First-principles data

According to PET-OMat-S (machine-learned potential), the neutral Cl vacancy (V_Cl) in MgCl2 (space group No. 136) (24-atom supercell at -1% equibiaxial strain parallel to (001), Mg-rich growth conditions) has a defect formation energy of 1.64 eV.

At the PET-OMat-S (machine-learned potential) level, a neutral I interstitial in CsCl-type TlI (space group Pm-3m) (32-atom cell, I-rich) shows a defect formation energy of 0.86 eV.

According to PBE, the neutral O vacancy (V_O) (site 2 of 4) in Si3GeO8 (space group No. 5) (24-atom supercell, referenced to the pure elements) (remark: doubtful) has a defect formation energy of 4.77 eV.

According to r²SCAN, a neutral Mg vacancy (site 4 of 4) in Mg6CdZnO8 (space group P2/m) (32-atom cell, from the pure elements) has a defect formation energy of 9.04 eV.

At the SevenNet-l3i5 (machine-learned potential) level, a neutral native Ge interstitial (Ge_i) in Ge3Si5 (space group No. 156) (Ge-rich environment, 32 atoms per supercell) shows a defect formation energy of 2.02 eV.

At the PBE level, the neutral O vacancy (V_O) (site 5 of 6) in HfZr3O8 (space group No. 25) (24-atom supercell, referenced to the pure elements) (remark: doubtful: it includes the strain energy of another functional's geometry) shows a defect formation energy of 5.67 eV.

At the SevenNet-l3i5 (machine-learned potential) level, the neutral Cu vacancy (V_Cu) in 2H delafossite GaCuO2 (32-atom supercell, referenced to the pure elements) shows a defect formation energy of 0.69 eV.

According to LAK, neutral Li at an interstitial site (Li_i) in rock-salt CaSe (Se-rich environment, 32 atoms per supercell) (remark: doubtful: it includes the strain energy of another functional's geometry) has a defect formation energy of 1.57 eV.

According to r²SCAN, the neutral Ti vacancy (V_Ti) in HfZrTiN3 (space group No. 156) (24-atom supercell, referenced to the pure elements) has a defect formation energy of 2.94 eV.

According to LDA, a neutral Mo vacancy (next to 3 Se and 3 Te) in Mo2Se3Te (space group P3m1) (24-atom cell, from the pure elements) (remark: doubtful: it includes the strain energy of another functional's geometry) has a defect formation energy of 4.04 eV.

At the PET-MAD-S 1.6 (machine-learned potential) level, a neutral S vacancy (site 1 of 4) in NbMo3S4Se4 (space group Pm) (24-atom cell, from the pure elements) (remark: doubtful: it includes the strain energy of another functional's geometry) shows a defect formation energy of 3.12 eV.

At the PBE level, the neutral Ga vacancy (V_Ga) (3-fold site) in Ga2CS (space group No. 156) (36-atom supercell, +2% in-plane biaxial strain, (0001)-oriented in the ordered crystal's frame, pure-element reservoirs) (remark: doubtful) shows a defect formation energy of 4.36 eV.